Computed values

Compound & Space group & System & Theory & Result \\
\hline
ScInSb2 & Pc & spin polarization neglected & r²SCAN+rVV10 & volume 29.4 Å³/atom \\
MgZn3Se4 & I-42m & - & HSE06 & calculated least direct gap 2.62 eV; density 4.65 g/cm³; energy above competing phases 10 meV/atom \\